Calculated properties

When ThCr<sub>2</sub>B<sub>6</sub> (No. 71) is calculated with PBEsol, the density of states within about 0.4 eV of the Fermi level is 0.407 states/eV per atom, the shear modulus (Hill average) is 223.4 GPa, the Young's modulus (Hill average) is 520.8 GPa and the Poisson's ratio (Hill average) is 0.166.

We ran PBEsol on the CsCl-type MgDy(1 1 0) surface (5.3 Å film) and found that its density of states within about 0.2 eV of the Fermi level is 3.433 states/eV per atom, its spin polarisation near the Fermi level is -67.19 % and its largest spin moment on one atom is 4.518 μB.

When Au<sub>3</sub>CuSn<sub>4</sub> (No. 12) is calculated with PET-MAD-S 1.6 (machine-learned potential), the volume is 21.9 Å³/atom.

When the CoNiSi<sub>4</sub>(1 0 0) surface (No. 12) (6.2 Å film) is calculated with PBE (remark: doubtful: it includes the strain energy of another functional's geometry), the surface energy is 1.24 J/m2.